First-principles data

## BaSrAgSb (#216), absolute temperature 300 K
r2SCAN+rVV10 results
frequency below which heat is carried (50%): 39 cm-1
frequency below which heat is carried (90%): 93 cm-1

## RbLaMo₂O₈ (#126), absolute temperature 600 K
DFT (r2SCAN) results
frequency below which heat is carried (50%): 50 cm-1
frequency below which heat is carried (90%): 187 cm-1

## ZnCo₂F₆ (#162), absolute temperature 300 K
r2SCAN+U results
frequency below which heat is carried (50%): 76 cm-1
frequency below which heat is carried (90%): 197 cm-1

## half-Heusler TbPtSb, absolute temperature 300 K
DFT (r2SCAN) results
frequency below which heat is carried (50%): 52 cm-1
frequency below which heat is carried (90%): 141 cm-1

## monoclinic lanthanum borate, absolute temperature 300 K
DFT (r2SCAN) results
frequency below which heat is carried (50%): 59 cm-1
frequency below which heat is carried (90%): 235 cm-1

## BaFe2(PO4)2 (P1), at 600 K
r2SCAN+U results
frequency below which heat is carried (50%): 69 cm-1
frequency below which heat is carried (90%): 429 cm-1

## V2SiO5 (Fddd), at 600 K
r2SCAN+U results
frequency below which heat is carried (50%): 125 cm-1
frequency below which heat is carried (90%): 288 cm-1

## tetradymite-type Bi2Te2Se (R-3m), at 300 K
r2SCAN+rVV10 results
frequency below which heat is carried (50%): 26 cm-1
frequency below which heat is carried (90%): 98 cm-1

## 1T-hafnium diselenide (#164), absolute temperature 600 K
r2SCAN+rVV10 results
frequency below which heat is carried (50%): 38 cm-1
frequency below which heat is carried (90%): 99 cm-1

## LaTiSbO6 (P312), at 300 K
DFT (r2SCAN) results
frequency below which heat is carried (50%): 65 cm-1
frequency below which heat is carried (90%): 205 cm-1

## La₂OSeF₂ (#176), absolute temperature 300 K
DFT (r2SCAN) results
frequency below which heat is carried (50%): 54 cm-1
frequency below which heat is carried (90%): 128 cm-1

## strontium metasilicate (SrSiO₃) (#33), absolute temperature 600 K
DFT (r2SCAN) results
frequency below which heat is carried (50%): 52 cm-1
frequency below which heat is carried (90%): 474 cm-1

## CaY₄Si₃O₁₃ (#173), absolute temperature 300 K
DFT (r2SCAN) results
frequency below which heat is carried (50%): 75 cm-1
frequency below which heat is carried (90%): 306 cm-1

## Hf₃NiPd₃As₄ (#6), absolute temperature 600 K
DFT (r2SCAN) results
frequency below which heat is carried (50%): 41 cm-1
frequency below which heat is carried (90%): 82 cm-1

## NaMnAs (P4/nmm), at 300 K
DFT (r2SCAN) results
frequency below which heat is carried (50%): 65 cm-1
frequency below which heat is carried (90%): 154 cm-1

## Ba₂CaIrO₆ (#225), absolute temperature 600 K
DFT (r2SCAN) results
frequency below which heat is carried (50%): 74 cm-1
frequency below which heat is carried (90%): 274 cm-1

## EuCrO4 (I41/amd), at 300 K
DFT (r2SCAN) results
frequency below which heat is carried (50%): 51 cm-1
frequency below which heat is carried (90%): 101 cm-1

## barium metasilicate (BaSiO₃) (#166), absolute temperature 300 K
DFT (r2SCAN) results
frequency below which heat is carried (50%): 69 cm-1
frequency below which heat is carried (90%): 255 cm-1

## Sr₃HoRhO₆ (#167), absolute temperature 600 K
DFT (r2SCAN) results
frequency below which heat is carried (50%): 66 cm-1
frequency below which heat is carried (90%): 177 cm-1

## lithium iodate (LiIO₃) (#173), absolute temperature 300 K
DFT (r2SCAN) results
frequency below which heat is carried (50%): 60 cm-1
frequency below which heat is carried (90%): 200 cm-1

## Cs₂CeBr₄Cl₂ (#12), absolute temperature 300 K
r2SCAN+rVV10 results
frequency below which heat is carried (50%): 27 cm-1
frequency below which heat is carried (90%): 199 cm-1

## nickel metasilicate (NiSiO₃) (#15), absolute temperature 600 K
r2SCAN+U results
frequency below which heat is carried (50%): 89 cm-1
frequency below which heat is carried (90%): 421 cm-1

## ZrTiO4 (P2/c), at 300 K
DFT (r2SCAN) results
frequency below which heat is carried (50%): 99 cm-1
frequency below which heat is carried (90%): 331 cm-1

## FeVF₆ (#148), absolute temperature 300 K
r2SCAN+U results
frequency below which heat is carried (50%): 80 cm-1
frequency below which heat is carried (90%): 268 cm-1